DFT results

HSEsol+SOC run on ScHfZr2N (space group P4/mmm) finished: computed band gap = 0.0 eV
GGA-PBEsol run on TaIrCoAl (space group R3m), under biaxial strain of -1% in the (110) plane finished: computed band gap = 0.0 eV
r²SCAN run on TiAs (space group P6_3/mmc), 5 GPa finished: computed band gap = 0.0 eV
HISS+SOC run on Ta2P3 (space group P-6m2) finished: computed band gap = 0.0 eV
r2SCAN+rVV10 run on CaCd2ZnS4 (space group R3m) finished: computed band gap = 1.8 eV
mBJ run on GaAl2BN4 (space group I-42m), under biaxial strain of -1% in the (001) plane finished: computed band gap = 4.6 eV
r²SCAN run on MgGa2Se2Te2 (space group C2), +2% equibiaxial strain in (100), other strain components zero finished: computed band gap = 1.8 eV
r2SCAN-L run on AgAuS2 (space group C2/m), uniaxial [100] strain of +2% finished: computed band gap = 0.0 eV
r²SCAN run on orthorhombic tridymite (SiO2) (space group C2221) finished: computed band gap = 6.3 eV; vs expt.: SiO2 (phase not stated): band gap 9.0 eV (300 K)
GW (G0W0 from r2SCAN) run on Na2PbOTe (space group P4/mmm) finished: computed band gap = 0.4 eV
HSE run on HfZrRu2As2 (space group P-4m2) finished: computed band gap = 0.0 eV
vdW-DF3-opt1 run on ZrTiTe4 (space group P2/m), +5.4% [010]/[100] shear strain finished: computed band gap = 0.0 eV